When ordered K0.75Rb0.25Cl (space group Cmmm) is calculated with LDA (remark: doubtful: it includes the strain energy of another functional's geometry), the E_f is -2.11 eV per atom.
When Mg2CuGaSe4 (space group I-42m) (under uniaxial strain of +1.6% in the [110] direction) is calculated with PBEsol (remark: doubtful), the static relative permittivity is 9.8.